Simulation summary

HISS predicts that the (101) surface of La2Y4Sn3O2 (I4/mmm) (9.1 Å film) (remark: doubtful: it includes the strain energy of another functional's geometry) has an E_surf of 1.00 J m⁻².
r2SCAN+D3(BJ) predicts that the (010) cadmium telluride surface (Pbca, #61) (18.4 Å film) (remark: doubtful: it includes the strain energy of another functional's geometry) has an E_surf of 0.27 J m⁻².
LDA gives NiMg2Te3 (P6322, #182) (remark: not the ground state; doubtful: it includes the strain energy of another functional's geometry) an E_form of -0.44 eV per atom.
PBEsol+D3 gives the (11-20) LuNaPo2 surface (R-3m, #166) (6.6 Å film) (remark: doubtful: it includes the strain energy of another functional's geometry) an E_surf of 0.83 J m⁻².
GGA-PBEsol predicts that the (10-10) surface of TaAu5 (P-62m) (8.5 Å film) has a density of states N(E) averaged over approximately EF ± 0.2 eV of 0.689 states/eV per atom.
GGA-PBEsol gives the (11-20) Pb2MgS2Se surface (P3m1, #156) (4.1 Å film) a CBM depth below vacuum of 2.89 eV.
SevenNet-l3i5 (machine-learned potential) predicts that Hf replacing Mo (next to 4 Mo and 4 Nb) in Mo3Nb2Ta (Cmmm, #65) (1 in 12) has an energy of substitution of 0.26 eV.
HISS predicts that the (100) MoNbN surface (P4/nmm, #129) (10.8 Å film) (remark: doubtful: it includes the strain energy of another functional's geometry) has an E_surf of 3.54 J m⁻².
HISS gives MgRuCoSi (F-43m) a density of states N(E) averaged over approximately EF ± 0.2 eV of 0.230 states/eV per atom and a mean magnitude of the group velocity on the Fermi surface of 9.564 10⁵ m/s.
GGA-PBEsol predicts that the (100) surface of NdNi2Ge2 (I4/mmm) (4.1 Å film) has a work function Φ of 3.98 eV.
r²SCAN predicts that the (110) GaPtCoSc surface (F-43m, #216) (8.7 Å film) (remark: doubtful) has a work function Φ of 3.93 eV.
r²SCAN gives a neutral Li interstitial in AcLiSbH (P3m1, #156) (32-atom cell) a maximum host-atom displacement of 0.807 Å.